Simulation summary

DFT (r2SCAN) gives ordered Na$_{0.5}$Li$_{2.5}$Sn$_2$ (space group No. 160) an E$_f$ of -0.27 eV atom⁻¹.
DFT (r2SCAN) gives F$_6$IrRa (space group No. 166) an electron band mass of 35.00 m_0.
r2SCAN+rVV10 predicts that F$_4$Ti (space group No. 14) has an elastic shear modulus of 21.8 GPa, a Young's modulus E of 52.0 GPa, a Poisson ratio (ν) of 0.19, a mass density of 3.35 g/cm3, a bulk modulus (K) of 24.5 GPa and an elastic anisotropy index Aᵁ of 1.1. When F4Ti (Pnma) is measured, the density is 2.798 g/cm³ (293.7 K).
r2SCAN+rVV10 gives ordered Rb$_{0.5}$Na$_{1.5}$S (space group No. 12) an E(VB) − E(VB−1) of 0.00 eV.